compound & symmetry & method & calculated band gap [eV] \\
\hline
B₃Li₅Na₄O₉ & C2/c, #15 & r2SCAN meta-GGA & 4.67 \\
LiFePuO6 & P42nm & r2SCAN meta-GGA & 1.21 \\
Sc₃SeTe₂ & C2/m, #12 & HSE06 hybrid DFT & 0.00 \\
Ba3As2O & Pbam & r2SCAN+rVV10 & 0.69 \\